Simulation summary

## w-AlN:Sc with Sc at 25% of cation sites, located in every other (0001) cation plane, σ = 0, Al₃₆Sc₁₂N₄₈ supercell
r2SCAN+rVV10 results
mass per unit volume: 3.349 g/cm³
effective polar phonon frequency perpendicular to c: 624 cm^-1
effective polar phonon frequency for E ∥ c: 549 cm^-1